Simulation summary

At the r2SCAN meta-GGA level, orthorhombic Mn<sub>4</sub>Fe<sub>5</sub>Si<sub>3</sub> (#44) shows a volume per atom of 12.0 Å3/atom.